{"compound": "C₃₀H₃₀ClNO₆S", "space_group": "P1, no. 1", "method": "r2SCAN+rVV10", "electrons per atom (filled shells, C 2p)": 2.8, "band centre from the valence band top (filled shells, C 2p) [eV]": -5.41, "electrons per atom (filled shells, H 1s)": 0.7, "band centre from the valence band top (filled shells, H 1s) [eV]": -5.85, "electrons per atom (filled shells, O 2p)": 4.4, "band centre from the valence band top (filled shells, O 2p) [eV]": -4.61}
{"compound": "As1 Ga3 V12", "space_group": "Pmmm, no. 47", "method": "r2SCAN meta-GGA", "mean Bader basin volume (V) [Å³]": 12.1, "mean Bader basin volume (Ga) [Å³]": 17.2, "mean Bader basin volume (As) [Å³]": 18.7}
{"compound": "Cu5 Pt6 Si1", "space_group": "Cmmm, no. 65", "method": "r2SCAN meta-GGA", "states at Fermi level with spin-orbit coupling [per eV per atom]": 0.34, "cohesive energy with spin-orbit coupling [eV/atom]": 4.88}
{"compound": "Cl8 Na2 Sn1 U1", "space_group": "P2/m, no. 10", "method": "r2SCAN+U", "electrons per atom (filled shells, U 6d)": 2.1, "electrons per atom (filled shells, U 5f)": 2.7, "band centre from the valence band top (filled shells, U 5f) [eV]": -1.50, "electrons per atom (filled shells, Sn 5s)": 2.0, "band centre from the valence band top (filled shells, Sn 5s) [eV]": -4.71, "electrons per atom (filled shells, Sn 5p)": 1.2}
{"compound": "Br8 Co2 Rb1 Sb1", "space_group": "R-3, no. 148", "method": "r2SCAN+U+rVV10", "distance to the next valence band of its spin [eV]": 0.09}
{"compound": "Pd3 Pr1 S4", "space_group": "Pm-3n, no. 223", "method": "r2SCAN meta-GGA", "states at the Fermi level per eV per atom of its element (Pr 5d)": 0.020, "states at the Fermi level per eV per atom of its element (Pd 4d)": 0.54, "states at the Fermi level per eV per atom of its element (S 3p)": 0.32}
{"compound": "Au1 N1 Ti1 Zr2", "space_group": "P4/mmm, no. 123", "method": "r2SCAN meta-GGA", "states at the Fermi level per eV per atom of its element (Zr 4d)": 0.59, "states at the Fermi level per eV per atom of its element (Ti 3d)": 0.66, "states at the Fermi level per eV per atom of its element (Au 5d)": 0.17, "states at the Fermi level per eV per atom of its element (N 2p)": 0.036}
{"compound": "NiZr2S4", "space_group": "Fd-3m", "method": "r2SCAN meta-GGA", "mean Bader basin volume (Ni) [Å³]": 13.4, "mean Bader basin volume (Zr) [Å³]": 12.8, "mean Bader basin volume (S) [Å³]": 24.3}
{"compound": "Au1 Ga2 Mg2", "space_group": "C2/m, no. 12", "method": "r2SCAN meta-GGA", "volume [Å³/atom]": 19}
{"compound": "Bi1 Lu1 O3", "space_group": "R-3, no. 148", "method": "r2SCAN meta-GGA", "electrons per atom (filled shells, Lu 5d)": 1.2, "band centre from the valence band top (filled shells, Lu 5d) [eV]": -3.11, "electrons per atom (filled shells, Lu 4f)": 14, "band centre from the valence band top (filled shells, Lu 4f) [eV]": -2.33, "electrons per atom (filled shells, Bi 6s)": 1.7, "band centre from the valence band top (filled shells, Bi 6s) [eV]": -8.28}
{"compound": "TlZnBr3", "space_group": "P1", "method": "r2SCAN shifted to the HSE06 gap + SOC", "refractive index at 589 nm (at 40° from b)": 2.05, "refractive index at 589 nm (at 30° from c)": 2.11, "refractive index at 589 nm (at 38° from a)": 2.14}
{"compound": "NaO2", "space_group": "Pnnm", "method": "r2SCAN meta-GGA", "distance to the next valence band of its spin [eV]": 0.00}
{"compound": "SrCa2NpN4", "space_group": "Imma", "method": "r2SCAN meta-GGA", "energy above hull [meV/atom]": 69, "cohesive energy [eV/atom]": 4.96, "density [g/cm³]": 6.16, "formation energy with spin-orbit coupling [eV/atom]": -1.295}
{"compound": "Ag4Au2Sn", "space_group": "C2/m", "method": "r2SCAN meta-GGA", "permittivity at 633 nm (ε1)": -16, "permittivity at 633 nm (ε2)": 19}
{"compound": "As1 La2 Ni2 Sb1", "space_group": "P-6m2, no. 187", "method": "r2SCAN meta-GGA", "states at the Fermi level per eV per atom of its element (La 5d)": 0.61, "states at the Fermi level per eV per atom of its element (La 4f)": 0.043, "states at the Fermi level per eV per atom of its element (Ni 3d)": 0.22, "states at the Fermi level per eV per atom of its element (Sb 5s)": 0.004, "states at the Fermi level per eV per atom of its element (Sb 5p)": 0.17, "states at the Fermi level per eV per atom of its element (As 4s)": 0.002}
{"compound": "lanthanum copper oxysulfide (LaCuOS)", "space_group": "P4/nmm, no. 129", "method": "r2SCAN meta-GGA", "mean electron mass [m_e]": 0.65}
{"compound": "Al3 Fe1 Ir2", "space_group": "P4/mmm, no. 123", "method": "r2SCAN meta-GGA", "states at Fermi level with spin-orbit coupling [per eV per atom]": 0.27, "cohesive energy with spin-orbit coupling [eV/atom]": 5.44}
{"compound": "C11H12Br2N2Pd", "space_group": "P-1", "method": "r2SCAN+rVV10 shifted to the HSE06 gap", "refractive index at 589 nm (at 34° from c)": 1.83, "refractive index at 589 nm (at 12° from a)": 1.99, "refractive index at 589 nm (at 32° from b)": 2.20}
{"compound": "BaPtZn2", "space_group": "Cmcm", "method": "r2SCAN meta-GGA", "resistivity times mean free path along worst axis [×10⁻¹⁶ Ω m²]": 35.3}
{"compound": "Au5 Sc6", "space_group": "Immm, no. 71", "method": "r2SCAN meta-GGA", "width of hyperbolic range [eV]": 0.00, "mean interband ε2 from 800 to 2500 nm": 40}
{"compound": "In4 Sn5", "space_group": "C2/m, no. 12", "method": "r2SCAN meta-GGA", "mean Bader charge (In) [e]": 0.13, "mean Bader charge (Sn) [e]": -0.10}
{"compound": "F10 O1 Rb2 Sb2", "space_group": "P2₁/c, no. 14", "method": "r2SCAN meta-GGA", "elastic constant (C46) [GPa]": -1.9}
{"compound": "Ba6 Se4 Te1", "space_group": "Cmcm, no. 63", "method": "r2SCAN+rVV10", "volume [Å³/atom]": 39}
{"compound": "Ga4 Sr3 Zn4", "space_group": "Immm, no. 71", "method": "r2SCAN meta-GGA", "interband ε2 (0.5 eV)": 52, "interband ε2 (0.75 eV)": 33, "interband ε2 (1 eV)": 30, "interband ε2 (1.25 eV)": 18, "interband ε2 (1.5 eV)": 17, "interband ε2 (2 eV)": 13}